DFT results

Formula & System & Theory & Remark & Peak interlayer shear stress (out of AbBcBbA BaAcAaB stacking) [MPa] \\
\hline
bilayer of WSiGeN4 (N-Si-N-W-N-Ge-N from the bottom) on WSiGeN4 (N-Ge-N-W-N-Si-N from the bottom) sliding from AbBcBbA BaAcAaB to AbBcBbA CbBaBbC stacking & sites labeled bottom to top, uppercase for anions and lowercase for cations & r²SCAN+rVV10 & not checked against measurements & 1368 \\